DFT results

Crystal & Space group & Case & Method & Remark & Substitution energy E_sub [eV] \\
\hline
CaFe2Si2 & I4/mmm & Al substituting for Si, 1/10 substitution & r2SCAN & - & 0.98 \\
In2GaAs2Sb & P-3m1 & Ge substituting for Ga, 1/4 substitution & HSE06 & - & 0.45 \\
hafnium(IV) telluride & P6_3mc & Sc substituting for Hf, 1/8 substitution & LDA & doubtful: it includes the strain energy of another functional's geometry & -0.67 \\
GaBP2 & P-4m2 & Se substituting for P, 1/16 substitution & SCAN+rVV10 & doubtful: it includes the strain energy of another functional's geometry & 1.30 \\
Sr2CaO3 & P-3m1 & Rb substituting for Sr, 1/8 substitution & LDA & doubtful: it includes the strain energy of another functional's geometry & 4.96 \\
Li2NbOsO6 & R-3 & vanadium substituting for Os, 1/4 substitution & r2SCAN & not the ground state; doubtful & -4.62 \\
CdHg6Te7 & Cm & As substituting for Te (site 6 of 7), 1 in 21 & r2SCAN-L & doubtful: it includes the strain energy of another functional's geometry & 0.98 \\
Yb5Ag3 & Fmmm & Y substituting for Yb (9-fold site), 1 in 20 & PET-OMat-S (machine-learned potential) & doubtful: it relaxed to a cell whose proportions differ from the given one's by over 8% & 0.00 \\
Zr5Te4 & I4/m & Ru substituting for Zr (12-fold site), 1/15 substitution & vdW-DF3-opt2 & doubtful: it includes the strain energy of another functional's geometry & 1.14 \\
stannite Cu2HgSiTe4 & - & Sn substituting for Te, 1/16 substitution & rVV10 & doubtful: it includes the strain energy of another functional's geometry & 1.03 \\
Zr3Se2Te4 & P-3m1 & Bi substituting for Zr (next to 6 Te), 1/12 substitution & HSE06+D3(BJ) & - & 3.82 \\
dicobalt boride & I4/mcm & Ag substituting for Co, 1/16 substitution & PET-OMat-S (machine-learned potential) & - & 2.42 \\
zero-dimensional perovskite tetracesium lead hexabromide & R-3c & Cu substituting for Pb, 1/4 substitution & PBEsol+D3 & doubtful: it includes the strain energy of another functional's geometry & 2.93 \\
palladium difluoride & Pa-3 & Al substituting for Pd, 1/8 substitution & optB88-vdW & doubtful: it includes the strain energy of another functional's geometry & -7.91 \\
Ta6MoC7 & C2/m & vanadium substituting for Ta (site 1 of 3), 1/18 substitution & PET-OMat-S (machine-learned potential) & - & 0.35 \\
Ca3Pt2Ga9 & C2/m & Mg substituting for Ca (16-fold site), 1/6 substitution & vdW-DF-C09 & doubtful: it includes the strain energy of another functional's geometry & 1.94 \\